Computed values

When FeMnPtAu5 (space group Pmm2, #25) is calculated with r2SCAN+rVV10, the mean density of states in a window of roughly ±0.2 eV centred on EF is 0.425 states/eV per atom, the DOS spin polarization near EF is -33.11 % and the largest atomic spin magnetic moment is 4.184 μ_B.
We ran GGA-PBEsol on Zr3TiC2Pb2 (space group P3m1, #156) and found that its mean density of states in a window of roughly ±0.2 eV centred on EF is 0.476 states/eV per atom, its VRH shear modulus G is 77.31 GPa, its E_VRH is 192.6 GPa, its elastic stiffness constant C11 is 231.1 GPa, its elastic stiffness constant C12 is 70.81 GPa and its elastic stiffness constant C13 is 78.24 GPa.